According to DFT-r2SCAN, O diffusion along the coincidence interface of Rh(111) with TiN(001) (matched at 16:11 surface cells, rotated by 4.3°, TiN strained by 2.4% and -0.8%) (remark: this method missed its lab check; an idealized interface) has an activation energy for diffusion along [$\bar{1}$01] (including any defect formation energy) of 1.75 eV, an activation energy for diffusion along [1$\bar{2}$1] (including any defect formation energy) of 1.75 eV, an activation energy difference relative to bulk diffusion, along the easiest direction of 0.22 eV and a Q$_{gb}$ − Q$_v$ + E$_{seg}$ (minimum over directions, E$_{seg}$ < 0 for segregation) of -1.81 eV.

At the rev-vdW-DF2 level, the reaction Mo(CH2CHCH2)Cp(CO)2* → MoCp(CO)2* + CH2CHCH2* on Mo(321) precovered with 10.8 NH per nm² (1.67 nm² cell) (remark: this method missed its lab check on clean surfaces' barriers; the clean surface was searched harder than the layer; only an estimate, as no saddle converged; it binds differently on the clean surface; the clean surface's value is doubtful) shows an E$_{TS}$(covered) − E$_{TS}$(clean), both relative to the gas phase of 5.65 eV.

At the ωB97X-D3(BJ) level, gaseous FeCpMe(CO)2⁻ (doublet, anion of: dicarbonyl(cyclopentadienyl)(methyl)iron) shows a Hirshfeld charge of the iron atom of 0.01 e, a Hirshfeld charge on the Cp ligand of -0.36 e, a net Hirshfeld charge on the Me ligand of -0.26 e, a least positive Hirshfeld partial charge among the CO ligands of -0.21 e, a most positive Hirshfeld charge on a single CO ligand of -0.18 e and an integrated spin density on the Fe atom (Hirshfeld partitioning) of 0.83.

At the DD-r2SCAN level, a Bi dopant on an Y site in cubic Y$_2$O$_3$ (space group Ia$\bar{3}$) (on the Y site with 6 O neighbours at a mean 2.28 Å, net spin 0 μB at charge -2 and 1 μB at charge -3, in a metastable form at charge -3) (remark: one charge is never the lowest (negative U); the host itself traps this carrier about as well) shows a trap level E$_t$ − E$_v$ (−2/−3) of 6.38 eV and a trap depth E$_c$ − E$_t$ (−2/−3) of 0.43 eV.

According to DFT-r2SCAN, an O atom (bonded to 2 In, 1 Ga and 1 Zn; to 1 In, 1 Ga and 1 Zn without the defect; 3.48 Å from the defect) at interstitial H (charge +1; as a hydroxyl; nearest metals Ga at 2.2 Å, Zn at 2.4 Å, Zn at 2.6 Å, Ga at 2.9 Å and In at 2.9 Å) in amorphous In-Ga-Zn oxide (In:Ga:Zn = 2:1:3) (remark: not checked against measurements; a learned potential made the glass; without the cell's charged background, about 0.2 eV higher per unit of positive charge; with the core hole its sign may differ) has an initial-state O 1s core-level binding energy shift relative to the O average in the defect-free film of 0.28 eV and an initial-state ΔBE(O 1s) vs. the same atom without the defect of 0.22 eV.

According to HSE06 on r2SCAN+rVV10 geometries, t-HfO$_2$:In (P42/nmc) with 6.25% In on the cation sublattice and 1.56% charge-compensating V_O on the O sublattice (clamped to the polar phase's (111) plane at 0% biaxial strain, in its own lowest orientation, one quasi-random Hf30In2O63 cell) (remark: the same calculation in r2SCAN+rVV10 missed its lab check; the tetragonal cell is distorted, and is tetragonal only on average) has a total energy difference with respect to the Pca2_1 ferroelectric film of 46.2 meV per formula unit.

According to HSE06 on r2SCAN geometries, an O atom (bonded to 2 In and 1 Ga; to 3 In and 1 Ga without the defect; 3.54 Å from the defect) at an O vacancy holding two H (charge 0; as two H on metals; the missing O was bonded to 2 In and 1 Ga; nearest metals Ga at 1.9 Å, In at 2.0 Å, In at 2.1 Å, In at 3.4 Å and In at 3.8 Å) in amorphous In-Ga-O with In:Ga = 2:1 (remark: such values missed their lab check; a learned potential made the glass; the structure isn't a minimum in HSE06; includes a lasting rearrangement of the glass) has a NQCC C_Q for ¹⁷O of 1.93 MHz.

At the DFT-HSE06 level, a vanadium dopant on a Hf site in hafnon (HfSiO$_4$) (in its lowest form at each charge) (remark: not checked against measurements) shows a V$_{rel}$ (q = 0) of -7.7 Å^3.

According to r2SCAN+rVV10, the reaction Hf(dmae)2* + 2 F* → Hf vacancy + HfF2(dmae)2(g) (dmae = 2-dimethylaminoethoxide) at a top Hf atom (originally bonded to 6 F) on (100) facet of HfF$_4$ (1.52 nm² cell) (remark: not checked against measurements; a state may be metastable) has a desorption energy of the volatile etch product of 4.32 eV.

According to DFT-r2SCAN, an In atom (bonded to 6 O and 1 H; to 6 O without the defect; 2.11 Å from the defect) at an O vacancy with one H 2.2 Å away (charge -1; as H on metal; the missing O was bonded to 2 Ga and 1 Zn; the metals nearest to the vacant site are Ga at 1.6 Å, Ga at 1.6 Å, Zn at 2.1 Å, Ga at 3.2 Å and Zn at 3.4 Å) in amorphous phase of InGaZnO$_4$ (3 K/ps quench) (remark: such values missed their lab check, which had only other elements; a learned potential made the glass; metals trap two of the electrons, and in HSE06 such forms are almost never as stable as charge +1) has a ¹¹⁵In C_Q of 117 MHz and an electric field gradient asymmetry parameter of 0.75.

At the HISS level, (V_As + S) near the interface of cation-terminated In$_{0.5}$Ga$_{0.5}$As(001) with overlying Al$_2$O$_3$ (2.0 Å into the In0.5Ga0.5As from interface 1, the upper cation-terminated (001) face of In0.5Ga0.5As against Al2O3) (remark: one site in one model; one charge is only metastable; the same calculation in HSE06 missed its lab check) shows an energy of the +1/0 transition level relative to the valence-band edge of In$_{0.5}$Ga$_{0.5}$As of 1.70 eV, an energy of the +1/-1 transition level relative to the valence-band edge of In$_{0.5}$Ga$_{0.5}$As of 1.61 eV and an energy of the 0/-1 transition level relative to the valence-band edge of In$_{0.5}$Ga$_{0.5}$As of 1.51 eV.

According to DFT-r2SCAN, Ga at an interstitial site in rhombohedral perovskite LaAlO$_3$ (in the lowest form on its migration path) (remark: rough, as the host's stress is far from linear; a rival form or path lies close; not checked against measurements) has a lowest eigenvalue of the elastic dipole tensor in charge state +3, with the Fermi level at the VBM (positive for lattice expansion) of 17.6 eV, an elastic dipole tensor, middle principal component, q = +3, E$_F$ at VBM, positive if the defect expands the lattice of 19.3 eV and a largest eigenvalue of the defect force-dipole tensor at charge +3, with the Fermi level at the valence band edge (positive when the defect expands the lattice) of 41.7 eV.